TiN(111), with a full layer of O in the places of the next N, and H on one O in three, carrying the product of O-H* + Ru(tmm)(CO)3 → O-Ru(CO)3(tmm·H)*, reaction Ru(CO)3(tmm·H)* + H2 → RuH(CO)3* + tmm·H2, 0.93 nm² cell / rev-vdW-DF2//r²SCAN+rVV10 (remark: not checked against measurements; the precursor's own reaction is doubtful; the reference surface relaxed to a lower form) / reaction energy (from the separated reactants to the separated products) 0.95 eV / reaction energy (from the separated reactants to the separated products, with the surface annealed) -0.06 eV
OH-terminated amorphous HfO2 (6.7 OH nm⁻²), HfCl4 adsorbed on a full inhibitor layer of 1,2,4-triazole (bound by triazole + OH* → C2H2N3* + H2O; 4.2 per nm²), less one molecule per cell,, 1.19 nm² surface unit cell, gas-phase pressure of 10 Pa / transition-state theory on r²SCAN+rVV10 (remark: not checked against measurements; one patch of a glass that a learned potential made; the adsorbed precursor has a lower state, perhaps behind a barrier; with estimated vibrations) / log10 of the equilibrium fractional coverage by the intact molecule, ignoring reactions (250 °C) -0.4